Computed values

## S_O near the a-HfO2/monolayer MoS2 interface, layer: amorphous HfO2, distance from interface 1: 1.2 Å, bonded atoms: 3 Hf
HSE06+D3(BJ) results
remark: one site in one model; the glass itself may hold the carrier; includes a wider rearrangement of the stack; not converged with the cell's size; this method missed its lab check
ε(+6/+5) − E_VBM (monolayer MoS2): 0.18 eV
adiabatic (+6/+5) trap level below the monolayer MoS2 conduction band: 1.94 eV
E(+6/+5) − E_V, with E_V of amorphous HfO2: 1.01 eV
trap depth below the conduction band of amorphous HfO2, +6/+5 transition: 4.55 eV

## an O vacancy near the interface of amorphous SiO2 on monolayer MoS2, 6.1 Å into the amorphous SiO2 from interface 1, at a site bonded to 2 Si
TASK results
remark: one site in one model; the same calculation in HSE06 missed its lab check
ε(+2/0) − E_VBM (monolayer MoS2): 0.21 eV